According to r2SCAN ΔSCF on r2SCAN+rVV10 geometries, a surface Zn atom (bonded to O and 2 F, and to Cl of the adsorbate; 0.2 Å below the adsorbate-free surface's top heavy atom) beside intact adsorbed SiMe3Cl on wurtzite ZnO(10-10) bearing 11.9 F per nm² after fluorination (θ = 0.75 nm⁻²) (remark: its lab check passed, but had no case like this; the surface is metastable, as it has a lower form; its calibration, in a metal, may not carry over; at best metastable, as a reacted form is lower; a bond of the surface opens) has a Zn 2p3/2 core-level binding energy (CLBE, from the surface's pre-adsorption vacuum level, aligned to one measured peak) of 1028.69 eV.